First-principles data

α-cristobalite SiO2(101) with 2.4 OSiMe3 and 2.4 OH per nm², C atom (in a molecule with no bond to the surface; bonded to H, O and 2 C) of intact adsorbed iPrOH, coverage 0.61 per nm² by PBEsol ΔSCF on r2SCAN+rVV10 geometries (remark: its lab check passed, but had no case like this; one of several forms of this termination) → BE(C 1s) relative to E_vac of the surface prior to adsorption (single-line experimental calibration) 291.33 eV